First-principles data

At the DFT-HSE06 level, a vacancy of Si next to a vacancy of Si in diamond cubic Si (space group Fd-3m) (charge -1, spin 1/2, about Cs symmetry, nucleus: Si with 4 Si at 2.35 to 2.37 Å, 8.86 Å from the atom with the most spin, mean of 2 alike) (remark: the ground state is unsure; may not be the lowest state of this charge; may be spin-contaminated; not the lowest state that a search found) shows a net spin on the atom (in its Voronoi cell) of -0.031 electrons, a net s spin on the atom (in its PAW sphere) of -0.003 electrons, a net p spin on the atom (in its PAW sphere) of -0.011 electrons and a net d spin on the atom (in its PAW sphere) of -0.001 electrons.
At the DFT-HSE06 level, As on the N site (As_N) in beta-trisilicon tetranitride (charge +1, spin 1/2, on the N site with 3 Si at a mean 1.73 Å, about C3h symmetry, nucleus: Si with 4 N at 1.73 to 1.77 Å, 3.38 Å from the atom with the most spin, mean of 6 alike) (remark: this charge is never the stable one) shows a net spin on the atom (in its Voronoi cell) of 0.001 electrons and a net p spin on the atom (in its PAW sphere) of -0.001 electrons.
According to r2SCAN on HSE06 geometries, a C–B defect pair (C_i–B_C) in 4H-carborundum (4H polytype, charge 0, spin 1/2, on the quasi-cubic site of C, about Cs symmetry, nucleus: Si with 4 C at 1.91 to 1.94 Å, 2.49 Å from the atom with the most spin) (remark: this charge is never the stable one) has a net spin on the atom (in its Voronoi cell) of 0.033 electrons.
According to DD-PBE0 on HSE06 geometries, W on the Hf site (W_Hf) in monoclinic hafnium(IV) oxide (space group P2_1/c, #14) (charge -1, spin 3/2, about C1 symmetry, nucleus: Hf with 7 O at 2.05 to 2.26 Å, 3.37 Å from the atom with the most spin) has a net spin on the atom (in its Voronoi cell) of 0.006 electrons.
At the DD-PBE0 on HSE06 geometries level, a N–Mg defect pair (N_O–Mg_Si) in α-quartz silicon(IV) oxide (charge -1, spin 1, about C1 symmetry, nucleus: Si with 3 O at 1.60 Å and 1 N at 1.76 Å, 1.76 Å from the atom with the most spin) shows a net spin on the atom (in its Voronoi cell) of 0.020 electrons.
At the DFT-HSE06 level, a vacancy–C defect pair (v_O–C_N) in orthorhombic disilicon dinitride oxide (Si2N2O) (space group Cmc2_1, #36) (charge 0, spin 1/2, about C1 symmetry, nucleus: Si with 1 O at 1.63 Å and 3 N at 1.71 to 1.73 Å, 4.43 Å from the atom with the most spin) shows a net spin on the atom (in its Voronoi cell) of 0.002 electrons, a net s spin on the atom (in its PAW sphere) of 0.001 electrons and a net p spin on the atom (in its PAW sphere) of 0.001 electrons.